Computed values

We ran r²SCAN on the $\mathrm{V_{Pt}}^{0}$ defect in Zr$_{3}$Ti$_{2}$Pt$_{3}$ [P6$_{3}$/mcm, #193] (32-atom cell, chemical potentials of the pure elements) and found that its formation energy is 4.4 eV. In experiments on bulk PbSe (rocksalt, Fm-3m), the smallest direct gap is 0.29 eV (300 K, direct). When PbSe (10-10) [P6$_{3}$/mmc, #194] (film thickness 14.6 Å) is calculated with HSE12+SOC, the calculated smallest direct gap is 0.633 eV. We ran r²SCAN on TiCrMnAl (110) [F-43m, #216] (film thickness 4.2 Å) (remark: doubtful) and found that its work function is 4.1 eV. We ran HSE on CsK$_{2}$At$_{3}$ (10-10) [P-3m1, #164] (film thickness 13.5 Å) and found that its electron affinity is 2.1 eV. We ran r²SCAN on the $\mathrm{Sn_{Al}}$ defect in MgZr$_{6}$Al [P4/mmm, #123] (1/4 substitution) and found that its density of states within about 0.4 eV of the Fermi level is 0.890 states/eV per atom. We ran TM on the $\mathrm{Sb_{Al}}$ defect in A15 Nb$_{3}$Al (1/8 substitution) (remark: doubtful: it includes the strain energy of another functional's geometry) and found that its substitution energy is -0.7 eV. When BiS2 [C2/m] is calculated with HSE06+D3, the mean distance from S to its nearest neighbour is 2.318 Å. We ran r²SCAN on MgCo$_{2}$As$_{2}$ [Fmmm, #69] (remark: doubtful) and found that its shear modulus (Hill average) is 34.34 GPa, its Young's modulus (Hill average) is 93.80 GPa, its Poisson's ratio (Hill average) is 0.366, its longitudinal speed of sound in a polycrystal is 5.008 km/s, its transverse speed of sound in a polycrystal is 2.305 km/s and its elastic Debye temperature is 313.5 K.